{"compound": "Cs2TeI6", "space_group": "Fm-3m", "method": "GLLB-SC", "computed lowest direct band-gap energy E_dir [eV]": 2.465}
{"compound": "O₈Ti₃Zr", "space_group": "P4̄m2", "system": "at 4 GPa", "method": "PBE", "a [Å]": 3.843, "unit-cell edge length c [Å]": 9.860, "D_calc [g/cc]": 4.137, "mean nearest-neighbor separation [Å]": 1.968, "minimum first-shell distance around Ti [Å]": 1.954, "distance from titanium to the furthest atom in its first coordination sphere [Å]": 1.997}
{"compound": "Tl2Te5", "space_group": "I4/m", "method": "PBEsol", "lowest zone-centre optic mode frequency (negative when imaginary) [cm^-1]": 13.29}
{"compound": "AlO₃V", "space_group": "R32", "system": "(0001) plane strained biaxially by +1.5%", "method": "PBEsol", "lattice strain perpendicular to the (0001) planes [%]": -1.259}
{"compound": "S₃Sb₂", "system": "free-standing 2D crystal, strained +1.5% along both in-plane axes", "method": "HSE06@PBE", "computed E_g [eV]": 1.72}
{"compound": "Al₄CuNiRhRu", "space_group": "Pmm2", "method": "PET-MAD-S 1.6 (machine-learned potential)", "mean atomic volume [A^3/atom]": 12.8}
{"compound": "Ge₂HfO₁₆SiSn₄", "space_group": "Fmmm", "system": "applied [001]–[010] shear of +3.6%", "method": "PBE0@PBE", "computed lowest direct band-gap energy E_dir [eV]": 3.977}
{"compound": "Nb₂O₅", "space_group": "C2/m", "method": "r2SCAN+rVV10", "computed E_g [eV]": 2.95, "experimental value": "Nb2O5 (amorphous): band gap = 3.4 eV"}